First-principles data

HfRhZn₂ (Cmm2, #35) | PBEsol+DMFT | largest persistent d-electron local moment in the paramagnet: 0.039 μ_B | largest instantaneous d-shell magnetic moment: 1.154 μ_B | quasiparticle mass renormalization: 1.027
RuZn₆ (Fm3̄m, #225) | r2SCAN meta-GGA | DOS near E_F (about ±0.4 eV): 0.329 states/eV per atom
Hf₃Mo₂Pd (Cmmm, #65) | DFT (PBEsol) | enthalpy of formation: -0.29 eV/atom
Ti2RhC (R-3m), (11-20) surface, 5.9 Å film | AM05 | WF: 3.08 eV
MgLaIrGe₂ (100) (I4̄m2, #119), 6.2 Å slab | DFT (PBEsol) | surface energy γ: 1.43 J/m²
ordered Nb₂W₂.₅Mo₀.₅ (110) (P4/mmm, #123), 9.0 Å slab | r2SCAN meta-GGA (remark: doubtful) | DOS near E_F (about ±0.2 eV): 0.691 states/eV per atom
Mg2ZnBN3 (P63/mmc) | DD-r2SCANH | calculated widest band gap in the vicinity of the Fermi level: 2.815 eV | calculated energy separation between the highest filled and lowest empty states: 2.815 eV
BaOsFeO₆ (112̄0) (P312, #149), 7.6 Å slab | r2SCAN meta-GGA | highest spin moment of any atom: 3.891 μ_B
Mg3ZnIn (C2/m), (110) surface, 8.1 Å film | HSE06 hybrid DFT | calculated bandgap: 0.00 eV
β-MgMoO4 (C2/m), Sn substituting for Mo (site 2 of 2), 1 in 4 | DD-r2SCANH | calculated energy separation between the highest filled and lowest empty states: 3.793 eV | net spin magnetisation per cell: 2 μ_B | highest spin moment of any atom: 0.817 μ_B
BaLaTe₂ (R3m, #160), calcium dopant on a barium site (CaBa), 1/7 substitution | MACE-MPA-0 (machine-learned potential) | ΔE_sub: 0.58 eV
Ni₃InAl₂, (110) surface slab, around 8 Å in thickness, indices relative to the ordered structure's axes | DFT-LDA | DOS near E_F (about ±0.2 eV): 0.486 states/eV per atom
Al₅N₄P (I4̄m2, #119), neutral nitrogen self-interstitial (Nᵢ), 50-atom simulation cell, with respect to the elemental phases | r2SCAN+rVV10 | defect formation energy: -0.18 eV
Cd3Y3PtCu2 (P-62m) | MS-B86bl | enthalpy of formation: -0.49 eV/atom
Mg₄RhPd₂Au (R3̄m, #166), neutral magnesium-on-rhodium antisite defect (MgRh), 32-atom simulation cell, with respect to the elemental phases | HSE06 hybrid DFT (remark: doubtful: it includes the strain energy of another functional's geometry) | defect formation energy: 1.46 eV
Mg₃Y₂ (P4/mmm, #123), neutral magnesium vacancy (VMg) (site 4 of 4), Y-rich case, periodic cell with 40 atoms | r2SCAN+SOC (remark: doubtful: it includes the strain energy of another functional's geometry) | defect formation energy: 1.54 eV
SrW₂O₆ (010) (C2/m, #12), 17.6 Å slab | DFT (PBEsol) | calculated smallest direct gap: 1.395 eV
MoCo₅ (P6̄2m, #189) | r2SCAN+rVV10 (remark: doubtful) | enthalpy of formation: 0.15 eV/atom
HfTiZrS3Se3 (R3) | PET-OMat-S+D3(BJ) (machine-learned potential) | compression modulus: 41 GPa
Pb₃SnS₃Se (112̄0) (R3m, #160), 10.4 Å slab | DFT (PBEsol) (remark: doubtful: the cell's symmetry or starting geometry may have kept it from a lower structure) | IP: 4.37 eV
Pd5HgAs (P4/mmm), neutral B interstitial, 28-atom cell | TM | DOS near E_F (about ±0.4 eV): 0.285 states/eV per atom
Y₈Ge₅Te (I4̄, #82), nickel dopant on a germanium site (NiGe) (site 1 of 2), 1/10 substitution | MS-PBEl | DOS near E_F (about ±0.4 eV): 0.591 states/eV per atom
BaAu₂SnSeS₃ (P1, #1) | HSE06 hybrid DFT | effective mass of electrons: 0.38 m0
Ta3VW4 (P4/mmm) | DFT (PBEsol) | enthalpy of formation: -0.07 eV/atom